Calculated properties

## Na3Ho2ScTe6 [C2/m]
r2SCAN+rVV10 results
volume: 29.9 Å³ per atom

## TaNS [R-3m]
r2SCAN+rVV10 shifted to the HSE06 gap results
refractive index at 589 nm (across c): 3.93
refractive index at 589 nm (along c): 3.15

## Ba3Mg2Sb4 [C2/m]
r2SCAN+rVV10 results
reflectance (450 nm): 40 %
reflectance (550 nm): 36 %
reflectance (633 nm): 36 %
reflectance (650 nm): 35 %

## Sr2GaSbTe5 [Cmc2_1]
r2SCAN+SOC results
valence spin splitting: 52 meV
conduction spin splitting: 17 meV
conduction spin splitting coefficient α: 0.87 eV Å